DFT results

We ran r2SCAN-D4/SMD//B3LYP-D4 with no outer waters and a literature proton hydration energy on the aqueous acid–base equilibrium [Y(C₆H₅O₇)(H₂O)₅] ⇌ H⁺ + [Y(C₆H₄O₇)(H₂O)₅]⁻ (ligand, in any protonation state: citrate) (remark: the same calculation in ωB97M-V/SMD missed its lab check; the method's mean absolute error on like measurements is 4.0 log units) and found that its negative base-10 logarithm of the acid dissociation constant at 25 °C is 13.4.
When the aqueous acid–base equilibrium [WO₂(C₃H₃O₄)₂(H₂O)] ⇌ H⁺ + [WO₂(C₃H₃O₄)₂(OH)]⁻ (ligand, in any protonation state: malonate) is calculated with ωB97M-V/SMD//B3LYP-D4 with 12 explicit outer waters (remark: this method missed its lab check; the method's mean absolute error on like measurements is 1.6 log units; a species often fell apart among outer waters), the negative base-10 logarithm of the acid dissociation constant at 25 °C is 1.3 and the ΔG° of reaction at 25 °C is 7.4 kJ/mol.
We ran r2SCAN-D4/SMD//B3LYP-D4 with no outer waters and a literature proton hydration energy on the aqueous equilibrium [MoOF(OH)2(H2O)2] ⇌ [MoOF(OH)3(H2O)]⁻ + H⁺ (remark: the same calculation in ωB97M-V/SMD missed its lab check; the method's mean absolute error on like measurements is 4.0 log units) and found that its negative base-10 logarithm of the acid dissociation constant at 25 °C is 3.4.
We ran ωB97M-V/C-PCM//B3LYP-D4 with no outer waters and a literature proton hydration energy on the aqueous equilibrium [Sc(C6H5O7)(H2O)4] ⇌ [Sc(C6H5O7)(OH)(H2O)3]⁻ + H⁺ (ligand, in any protonation state: citrate) (remark: the same calculation in ωB97M-V/SMD missed its lab check) and found that its negative base-10 logarithm of the acid dissociation constant at 25 °C is 6.8.
We ran PBE0-D3(BJ)/SMD//B3LYP-D4 with 12 explicit outer waters on the aqueous acid–base equilibrium [Hg(C₃H₃O₄)(OH)(H₂O)₂] ⇌ H⁺ + [Hg(C₃H₂O₄)(OH)(H₂O)₂]⁻ (ligand, in any protonation state: malonate) (remark: the same calculation in ωB97M-V/SMD missed its lab check; the method's mean absolute error on like measurements is 2.2 log units; a structure keeps a stray imaginary mode) and found that its negative base-10 logarithm of the acid dissociation constant at 25 °C is 3.3.